rutile GeO2 (P42/mnm), (100) surface, 6.7 Å film
functional: PBE
surface formation energy: 0.8 J m-2

(11$\bar{2}$0)-oriented Ga$_2$AlP$_3$ surface (P3m1), 3.9 Å film
functional: PET-MAD-S 1.6 (machine-learned potential)
surface formation energy: 0.7 J m-2